Calculated properties

[ωB97M-V/SMD//B3LYP-D4] aqueous-phase Si–F bond cleavage by H2O in a SiH2(SiH3)–F cluster representing silicon after halogen etching, associative pathway in pure water, 3 extra explicit H2O (remark: this method missed its lab check): electronic energy of the reactant complex relative to the separated reactants = -26.1 kJ/mol, electronic energy of the first intermediate relative to the separated reactants (adduct) = -28.8 kJ/mol, electronic energy of the second transition state relative to the separated reactants (2 H transfers) = 16.7 kJ/mol, electronic energy of the second intermediate relative to the separated reactants (adduct) = 18.7 kJ/mol, electronic energy of the third transition state relative to the separated reactants (Si-F breaks and 2 H transfers) = 20.2 kJ/mol, electronic energy of the product complex relative to the separated reactants = -9.0 kJ/mol
[ωB97M-V/SMD//B3LYP-D4] water-induced Si–O bond scission in aqueous Si(OSiH3)2(OCH3)-OSiH3 (a molecular model of SiO2), associative pathway in pure water, 3 extra explicit H2O (remark: this method missed its lab check): electronic energy of the reactant complex relative to the separated reactants = -29.9 kJ/mol, electronic energy of the first transition state relative to the separated reactants (Si-O forms) = -2.7 kJ/mol, electronic energy of the first intermediate relative to the separated reactants (adduct) = -6.8 kJ/mol, electronic energy of the second transition state relative to the separated reactants (H transfer) = 22.1 kJ/mol, electronic energy of the second intermediate relative to the separated reactants (adduct) = 11.7 kJ/mol, electronic energy of the third transition state relative to the separated reactants (H transfer) = 14.0 kJ/mol
[ωB97M-V/SMD//B3LYP-D4] SiF3-OSi(CH3)3 (a model compound for silanized oxides or low-k films) undergoing Si–O cleavage by HF2⁻ in aqueous medium, associative pathway, 3 additional explicit waters, etchant concentration 1 mol/L (remark: this method missed its lab check): electronic energy of the reactant complex relative to the separated reactants = -29.6 kJ/mol, electronic energy of the first intermediate relative to the separated reactants (adduct) = -78.0 kJ/mol, electronic energy of the second transition state relative to the separated reactants (Si-F forms and 4 H transfers) = -58.7 kJ/mol, electronic energy of the second intermediate relative to the separated reactants (adduct) = -112.8 kJ/mol, electronic energy of the third transition state relative to the separated reactants (Si-O breaks) = -79.2 kJ/mol, electronic energy of the product complex relative to the separated reactants = -111.6 kJ/mol
[ωB97M-V/SMD//B3LYP-D4] aqueous cleavage of the Si-Sb bond of SiH2(OH)-SbH2 (a cluster model of antimony-doped silicon) by HF, associative pathway, 3 additional explicit waters, etchant concentration 1 mol/L (remark: this method missed its lab check): electronic energy of the reactant complex relative to the separated reactants = -27.7 kJ/mol, electronic energy of the first transition state relative to the separated reactants (Si-F forms and 2 H transfers) = 1.2 kJ/mol, electronic energy of the first intermediate relative to the separated reactants (adduct) = -14.5 kJ/mol, electronic energy of the second transition state relative to the separated reactants (Si-Sb breaks) = -2.8 kJ/mol, electronic energy of the second intermediate relative to the separated reactants (with the bond broken and a new group on the center) = -22.0 kJ/mol, electronic energy of the third transition state relative to the separated reactants (H transfer) = -12.4 kJ/mol
[ωB97M-V/SMD//B3LYP-D4] the aqueous cleavage of the B-O bond of B(OH)2-OPO(OH)2 (a cluster model of borophosphosilicate glass) by HF, 3 further explicit waters, etchant at 1 mol/L, associative path (remark: this method missed its lab check): electronic energy of the reactant complex relative to the separated reactants = -60.2 kJ/mol, electronic energy of the first transition state relative to the separated reactants (B-F forms and H transfer) = -32.4 kJ/mol, electronic energy of the intermediate relative to the separated reactants (adduct) = -79.0 kJ/mol, electronic energy of the second transition state relative to the separated reactants (B-O breaks) = -62.0 kJ/mol, electronic energy of the product complex relative to the separated reactants = -73.9 kJ/mol
[ωB97M-V/SMD//B3LYP-D4] the aqueous cleavage of the Si-Si bond of Si(SiH3)F2-SiH3 (a cluster model of silicon) by HF, 2 further explicit waters, etchant at 1 mol/L, associative path (remark: this method missed its lab check): electronic energy of the reactant complex relative to the separated reactants = -28.8 kJ/mol, electronic energy of the first transition state relative to the separated reactants (Si-F forms and H transfer) = -25.8 kJ/mol, electronic energy of the intermediate relative to the separated reactants (adduct) = -33.6 kJ/mol, electronic energy of the second transition state relative to the separated reactants (Si-Si breaks and H transfer) = 35.9 kJ/mol, electronic energy of the product complex relative to the separated reactants = -150.8 kJ/mol
[ωB97M-V/SMD//B3LYP-D4] aqueous Ge-O scission with H2O2 as the etching species (no O-O cleavage, Ge(OH)3-OGeH3 cluster for GeO2), associative pathway, 3 additional explicit waters, etchant concentration 1 mol/L (remark: this method missed its lab check): electronic energy of the reactant complex relative to the separated reactants = -48.2 kJ/mol, electronic energy of the first intermediate relative to the separated reactants (adduct) = -17.0 kJ/mol, electronic energy of the second transition state relative to the separated reactants (H transfer) = -7.5 kJ/mol, electronic energy of the second intermediate relative to the separated reactants (adduct) = -12.3 kJ/mol, electronic energy of the third transition state relative to the separated reactants (H transfer) = -12.5 kJ/mol, electronic energy of the third intermediate relative to the separated reactants (adduct) = -29.8 kJ/mol
[ωB97M-V/SMD//B3LYP-D4] aqueous cleavage of the Hf-O bond of Hf(OH)3-OZr(OH)3 (a cluster model of doped or mixed HfO2) by acid hydrolysis with H3O⁺, 3 additional explicit water molecules, 1 M etchant, hydrolysis (remark: this method missed its lab check; includes the metal's uptake of water; the metal may hold too few waters; forms with a further bridge, which can be much lower, were left out): electronic energy of the reactant complex relative to the separated reactants = -177.5 kJ/mol, electronic energy of the transition state relative to the separated reactants (Hf-O breaks) = -123.8 kJ/mol, electronic energy of the product complex relative to the separated reactants = -152.7 kJ/mol
[ωB97M-V/SMD//B3LYP-D4] cleavage of the Si–N bond of the silicon nitride cluster model Si(NH2)3-NHSiF3 by H3PO4 in aqueous solution, associative pathway, 3 additional explicit waters, etchant concentration 1 mol/L (remark: this method missed its lab check): electronic energy of the reactant complex relative to the separated reactants = -72.2 kJ/mol, electronic energy of the first transition state relative to the separated reactants (Si-O forms) = -55.6 kJ/mol, electronic energy of the first intermediate relative to the separated reactants (adduct) = -61.6 kJ/mol, electronic energy of the second transition state relative to the separated reactants (3 H transfers) = -55.0 kJ/mol, electronic energy of the second intermediate relative to the separated reactants (adduct) = -127.8 kJ/mol, electronic energy of the third transition state relative to the separated reactants (H transfer) = -65.5 kJ/mol
[ωB97M-V/SMD//B3LYP-D4] the aqueous cleavage of the Si-O bond of Si(OH)3-OAs(OH)2 (a cluster model of arsenic-doped oxide) by OH⁻, 3 further explicit waters, etchant at 1 mol/L, associative path (remark: this method missed its lab check): electronic energy of the reactant complex relative to the separated reactants = -97.6 kJ/mol, electronic energy of the first transition state relative to the separated reactants (Si-O forms and H transfer) = -56.8 kJ/mol, electronic energy of the intermediate relative to the separated reactants (adduct) = -81.2 kJ/mol, electronic energy of the second transition state relative to the separated reactants (Si-O breaks) = -66.6 kJ/mol, electronic energy of the product complex relative to the separated reactants = -96.8 kJ/mol
[ωB97M-V/SMD//B3LYP-D4] Si-N bond-breaking reaction in wet etching of silicon nitride by aqueous H3PO4 plus H3O⁺ (cluster model Si(NH2)3-NH2), extra explicit H2O: 3, etchant: 1 mol/L, preassociated, mechanism: associative (remark: this method missed its lab check): electronic energy of the reactant complex relative to the separated reactants = -119.9 kJ/mol, electronic energy of the first transition state relative to the separated reactants (Si-O forms) = -115.9 kJ/mol, electronic energy of the first intermediate relative to the separated reactants (adduct) = -146.5 kJ/mol, electronic energy of the second intermediate relative to the separated reactants (adduct) = -136.5 kJ/mol, electronic energy of the second transition state relative to the separated reactants (4 H transfers) = -116.9 kJ/mol, electronic energy of the third intermediate relative to the separated reactants (adduct) = -227.1 kJ/mol
[ωB97M-V/SMD//B3LYP-D4] aqueous oxidation of the Si-Si bond of SiF-Si across the dimer of a nine-atom cage cut from Si(100) and capped with H (a cluster model of silicon) by HO2⁻, 3 additional explicit water molecules, 1 M etchant, stepwise oxidation (remark: this method missed its lab check): electronic energy of the reactant complex relative to the separated reactants = -30.8 kJ/mol, electronic energy of the first transition state relative to the separated reactants (Si-O forms and H transfer) = -19.2 kJ/mol, electronic energy of the first intermediate relative to the separated reactants (adduct) = -85.8 kJ/mol, electronic energy of the second transition state relative to the separated reactants (Si-Si breaks) = -70.6 kJ/mol, electronic energy of the second intermediate relative to the separated reactants (with the bond broken and a new group on the center) = -88.3 kJ/mol, electronic energy of the third transition state relative to the separated reactants (Si-O forms, O-O breaks and 2 H transfers) = -36.4 kJ/mol
[ωB97M-V/SMD//B3LYP-D4] Ga-O bond breaking by OH⁻(aq) in Ga2O3 modeled as a Ga(OH)F(H2O)-OGa(OH)2(H2O) cluster, 3 additional explicit water molecules, 1 M etchant, hydrolysis (remark: this method missed its lab check; includes the metal's uptake of water; the metal may hold too few waters; forms with a further bridge, which can be much lower, were left out): electronic energy of the reactant complex relative to the separated reactants = -152.2 kJ/mol, electronic energy of the transition state relative to the separated reactants (Ga-O breaks) = -129.9 kJ/mol, electronic energy of the product complex relative to the separated reactants = -137.5 kJ/mol
[ωB97M-V/SMD//B3LYP-D4] Si–Br bond-breaking reaction in water between HF and the Si(SiH3)3–Br cluster model of halogen-etched Si, associative pathway, 3 additional explicit waters, etchant concentration 1 mol/L (remark: this method missed its lab check): electronic energy of the reactant complex relative to the separated reactants = -26.9 kJ/mol, electronic energy of the first transition state relative to the separated reactants (Si-F forms and 2 H transfers) = -20.1 kJ/mol, electronic energy of the intermediate relative to the separated reactants (adduct) = -62.6 kJ/mol, electronic energy of the product complex relative to the separated reactants = -71.2 kJ/mol
[ωB97M-V/SMD//B3LYP-D4] the aqueous oxidation of the Si-H bond of Si(SiH3)3-H (a cluster model of silicon) by H2O2 with NH3, 3 further explicit waters, etchant at 1 mol/L, its parts already together, multistep oxidation (remark: this method missed its lab check): electronic energy of the reactant complex relative to the separated reactants = -18.4 kJ/mol, electronic energy of the first transition state relative to the separated reactants (Si-O forms) = -1.1 kJ/mol, electronic energy of the intermediate relative to the separated reactants (adduct) = -4.9 kJ/mol, electronic energy of the product complex relative to the separated reactants = -436.5 kJ/mol
[ωB97M-V/SMD//B3LYP-D4] aqueous cleavage of the B-O bond of [B(OH)2F-OSiH3]⁻ (a cluster model of borosilicate glass) by H3PO4, reactants plus 3 explicit H2O, etchant conc. 1 M, dissociative mechanism (remark: this method missed its lab check): electronic energy of the reactant complex relative to the separated reactants = -68.6 kJ/mol, electronic energy of the first transition state relative to the separated reactants (B-O breaks and H transfer) = -33.4 kJ/mol, electronic energy of the intermediate relative to the separated reactants (with the bond broken and nothing in its place) = -59.3 kJ/mol, electronic energy of the second transition state relative to the separated reactants (B-O forms) = -40.3 kJ/mol, electronic energy of the product complex relative to the separated reactants = -63.6 kJ/mol
[ωB97M-V/SMD//B3LYP-D4] the aqueous oxidation of the Si-Si bond of Si(SiH3)F2-SiH3 (a cluster model of silicon) by H2O2, 3 further explicit waters, etchant at 1 mol/L, multistep oxidation (remark: this method missed its lab check): electronic energy of the reactant complex relative to the separated reactants = -33.5 kJ/mol, electronic energy of the first transition state relative to the separated reactants (Si-O forms and H transfer) = -16.4 kJ/mol, electronic energy of the intermediate relative to the separated reactants (adduct) = -21.3 kJ/mol, electronic energy of the second transition state relative to the separated reactants (Si-O forms, Si-Si breaks, O-O breaks and H transfer) = 5.0 kJ/mol, electronic energy of the product complex relative to the separated reactants = -588.0 kJ/mol
[ωB97M-V/SMD//B3LYP-D4] aqueous cleavage of the Si-O bond of Si(C3H7)(OH)2-OSiH3 (a cluster model of a low-k film or a silane's monolayer) by HF, associative pathway, 3 additional explicit waters, etchant concentration 1 mol/L (remark: this method missed its lab check): electronic energy of the reactant complex relative to the separated reactants = -35.1 kJ/mol, electronic energy of the first transition state relative to the separated reactants (Si-F forms and H transfer) = 1.1 kJ/mol, electronic energy of the first intermediate relative to the separated reactants (adduct) = -8.2 kJ/mol, electronic energy of the second transition state relative to the separated reactants (H transfer) = -7.7 kJ/mol, electronic energy of the second intermediate relative to the separated reactants (adduct) = -19.7 kJ/mol, electronic energy of the third transition state relative to the separated reactants (Si-O breaks) = -16.6 kJ/mol
[ωB97M-V/SMD//B3LYP-D4] Si–O bond cleavage in Si(OSiH3)3-OH (a cluster model of SiO2) by NH3 in aqueous solution, associative pathway, 3 additional explicit waters, etchant concentration 1 mol/L (remark: this method missed its lab check): electronic energy of the reactant complex relative to the separated reactants = -55.1 kJ/mol, electronic energy of the first transition state relative to the separated reactants (Si-N forms) = -16.6 kJ/mol, electronic energy of the first intermediate relative to the separated reactants (adduct) = -41.7 kJ/mol, electronic energy of the second transition state relative to the separated reactants (Si-O forms) = -8.1 kJ/mol, electronic energy of the second intermediate relative to the separated reactants (adduct) = -15.0 kJ/mol, electronic energy of the third transition state relative to the separated reactants (3 H transfers) = 16.4 kJ/mol
[ωB97M-V/SMD//B3LYP-D4] Ge–O bond cleavage in GeF3-OGe(OH)3 (a cluster model of GeO2) by F⁻ in aqueous solution, associative pathway, 3 additional explicit waters, etchant concentration 1 mol/L (remark: this method missed its lab check): electronic energy of the reactant complex relative to the separated reactants = -66.6 kJ/mol, electronic energy of the first intermediate relative to the separated reactants (adduct) = -153.5 kJ/mol, electronic energy of the second transition state relative to the separated reactants (Ge-O forms) = -146.6 kJ/mol, electronic energy of the second intermediate relative to the separated reactants (adduct) = -180.0 kJ/mol, electronic energy of the third transition state relative to the separated reactants (3 H transfers) = -137.9 kJ/mol, electronic energy of the third intermediate relative to the separated reactants (adduct) = -163.7 kJ/mol
[ωB97M-V/SMD//B3LYP-D4] Si–N bond cleavage by aqueous H2PO4⁻ in the silicon nitride cluster model Si(OH)3-NHSiH3, associative pathway, 3 additional explicit waters, etchant concentration 1 mol/L (remark: this method missed its lab check): electronic energy of the reactant complex relative to the separated reactants = -54.9 kJ/mol, electronic energy of the first transition state relative to the separated reactants (Si-O forms and H transfer) = -6.6 kJ/mol, electronic energy of the intermediate relative to the separated reactants (adduct) = -75.1 kJ/mol, electronic energy of the second transition state relative to the separated reactants (Si-N breaks) = -53.9 kJ/mol, electronic energy of the product complex relative to the separated reactants = -88.2 kJ/mol
[ωB97M-V/SMD//B3LYP-D4] aqueous cleavage of the Si-Ge bond of Si(OSiH3)3-GeH3 (a cluster model of SiGe under its native oxide) by F⁻, associative pathway, 3 additional explicit waters, etchant concentration 1 mol/L (remark: this method missed its lab check): electronic energy of the reactant complex relative to the separated reactants = -31.8 kJ/mol, electronic energy of the first transition state relative to the separated reactants (Si-F forms) = -40.3 kJ/mol, electronic energy of the first intermediate relative to the separated reactants (adduct) = -60.0 kJ/mol, electronic energy of the second transition state relative to the separated reactants (Si-Ge breaks) = -32.6 kJ/mol, electronic energy of the second intermediate relative to the separated reactants (with the bond broken and a new group on the center) = -53.1 kJ/mol, electronic energy of the third transition state relative to the separated reactants (Si-O forms) = -40.4 kJ/mol
[ωB97M-V/SMD//B3LYP-D4] HF2⁻-mediated cleavage of the Ge-O bond of GeH3-OH in water, associative pathway, 3 additional explicit waters, etchant concentration 1 mol/L (remark: this method missed its lab check): electronic energy of the reactant complex relative to the separated reactants = -30.9 kJ/mol, electronic energy of the intermediate relative to the separated reactants (adduct) = -35.9 kJ/mol, electronic energy of the product complex relative to the separated reactants = -48.1 kJ/mol
[ωB97M-V/SMD//B3LYP-D4] aqueous cleavage of the Si-P bond of SiH2(OH)-PH2 (a cluster model of phosphorus-doped silicon) by OH⁻, associative pathway, 3 additional explicit waters, etchant concentration 1 mol/L (remark: this method missed its lab check): electronic energy of the reactant complex relative to the separated reactants = -76.7 kJ/mol, electronic energy of the first transition state relative to the separated reactants (Si-O forms) = -22.4 kJ/mol, electronic energy of the first intermediate relative to the separated reactants (adduct) = -69.3 kJ/mol, electronic energy of the second transition state relative to the separated reactants (Si-P breaks) = -64.5 kJ/mol, electronic energy of the second intermediate relative to the separated reactants (with the bond broken and a new group on the center) = -88.8 kJ/mol, electronic energy of the third transition state relative to the separated reactants (H transfer) = -71.5 kJ/mol
[ωB97M-V/SMD//B3LYP-D4] aqueous-phase oxidation of Si(OH)3-H at the Si-H bond by the HO2⁻ anion, 3 additional explicit water molecules, 1 M etchant, stepwise oxidation (remark: this method missed its lab check): electronic energy of the reactant complex relative to the separated reactants = -78.5 kJ/mol, electronic energy of the first transition state relative to the separated reactants (Si-O forms) = -43.7 kJ/mol, electronic energy of the intermediate relative to the separated reactants (adduct) = -66.9 kJ/mol, electronic energy of the product complex relative to the separated reactants = -524.1 kJ/mol
[ωB97M-V/SMD//B3LYP-D4] wet chemical oxidation of the Si-Si bond of SiHF2-SiH3 (Si cluster model) with aqueous H2O2, 3 additional explicit water molecules, 1 M etchant, stepwise oxidation (remark: this method missed its lab check): electronic energy of the reactant complex relative to the separated reactants = -27.6 kJ/mol, electronic energy of the first transition state relative to the separated reactants (Si-O forms and H transfer) = -15.8 kJ/mol, electronic energy of the intermediate relative to the separated reactants (adduct) = -22.4 kJ/mol, electronic energy of the second transition state relative to the separated reactants (Si-O forms, Si-Si breaks, O-O breaks and H transfer) = 8.2 kJ/mol, electronic energy of the product complex relative to the separated reactants = -589.5 kJ/mol
[ωB97M-V/SMD//B3LYP-D4] In-O bond breaking by OH⁻(aq) in In2O3 modeled as an InF2(H2O)-OIn(OH)2(H2O) cluster, 3 additional explicit water molecules, 1 M etchant, hydrolysis (remark: this method missed its lab check; includes the metal's uptake of water; the metal may hold too few waters; forms with a further bridge, which can be much lower, were left out): electronic energy of the reactant complex relative to the separated reactants = -192.0 kJ/mol, electronic energy of the transition state relative to the separated reactants (In-O breaks) = -147.6 kJ/mol, electronic energy of the product complex relative to the separated reactants = -151.4 kJ/mol
[ωB97M-V/SMD//B3LYP-D4] Si–O bond cleavage in SiF3-OSi(OH)2F (a cluster model of SiO2) by H3PO4 in aqueous solution, associative pathway, 3 additional explicit waters, etchant concentration 1 mol/L (remark: this method missed its lab check): electronic energy of the reactant complex relative to the separated reactants = -59.7 kJ/mol, electronic energy of the first transition state relative to the separated reactants (Si-O forms) = -54.6 kJ/mol, electronic energy of the first intermediate relative to the separated reactants (adduct) = -75.7 kJ/mol, electronic energy of the second transition state relative to the separated reactants (Si-O forms) = -43.4 kJ/mol, electronic energy of the second intermediate relative to the separated reactants (adduct) = -78.6 kJ/mol, electronic energy of the third transition state relative to the separated reactants (H transfer) = -56.7 kJ/mol
[ωB97M-V/SMD//B3LYP-D4] cleavage of the Si–O bond in Si(CH3)(OH)2-OSiH3, a molecular model of low-k organosilicate glass, by aqueous NH3, associative pathway, 3 additional explicit waters, etchant concentration 1 mol/L (remark: this method missed its lab check): electronic energy of the reactant complex relative to the separated reactants = -40.7 kJ/mol, electronic energy of the first transition state relative to the separated reactants (Si-N forms) = -9.4 kJ/mol, electronic energy of the intermediate relative to the separated reactants (adduct) = -24.4 kJ/mol, electronic energy of the second transition state relative to the separated reactants (Si-O breaks) = 36.5 kJ/mol, electronic energy of the product complex relative to the separated reactants = 12.0 kJ/mol
[ωB97M-V/SMD//B3LYP-D4] W–O bond-breaking reaction in the etching of WO3 by aqueous HF2⁻ with NH4⁺, modeled by the WO2(OH)-OWO2OH cluster, pathway with the new ligand coordinating to the metal first, 3 additional explicit waters, preformed etchant complex at 1 mol/L (remark: this method missed its lab check; includes the metal's uptake of water; the metal may hold too few waters; forms with a further bridge, which can be much lower, were left out): electronic energy of the reactant complex relative to the separated reactants = -116.8 kJ/mol, electronic energy of the first transition state relative to the separated reactants (W-F forms) = -71.5 kJ/mol, electronic energy of the first intermediate relative to the separated reactants (with the bond whole and a new group other than water on the metal) = -118.8 kJ/mol, electronic energy of the second transition state relative to the separated reactants (W-F forms and H transfer) = -108.0 kJ/mol, electronic energy of the second intermediate relative to the separated reactants (with the bond whole and a new group other than water on the metal) = -159.0 kJ/mol, electronic energy of the third transition state relative to the separated reactants (W-O breaks) = -107.3 kJ/mol
[ωB97M-V/SMD//B3LYP-D4] Si-N bond-breaking reaction in wet etching of silicon nitride by aqueous HF plus H3O⁺ (cluster model Si(NH2)2F-NH2), extra explicit H2O: 3, etchant: 1 mol/L, preassociated, mechanism: associative (remark: this method missed its lab check): electronic energy of the reactant complex relative to the separated reactants = -87.9 kJ/mol, electronic energy of the first transition state relative to the separated reactants (Si-F forms and 3 H transfers) = -72.3 kJ/mol, electronic energy of the first intermediate relative to the separated reactants (adduct) = -197.1 kJ/mol, electronic energy of the second intermediate relative to the separated reactants (adduct) = -196.8 kJ/mol, electronic energy of the second transition state relative to the separated reactants (Si-O forms) = -170.0 kJ/mol, electronic energy of the third intermediate relative to the separated reactants (adduct) = -203.0 kJ/mol
[ωB97M-V/SMD//B3LYP-D4] aqueous cleavage of the Si-O bond of SiH2(OSiH3)-OSiH3 (a cluster model of hydrogen silsesquioxane) by water (helped by H3PO4), associative pathway, 3 additional explicit waters, etchant concentration 1 mol/L (remark: this method missed its lab check): electronic energy of the reactant complex relative to the separated reactants = -32.5 kJ/mol, electronic energy of the first transition state relative to the separated reactants (Si-O forms and 3 H transfers) = 25.6 kJ/mol, electronic energy of the intermediate relative to the separated reactants (adduct) = 6.0 kJ/mol, electronic energy of the second transition state relative to the separated reactants (Si-O breaks and H transfer) = 11.7 kJ/mol, electronic energy of the product complex relative to the separated reactants = -26.8 kJ/mol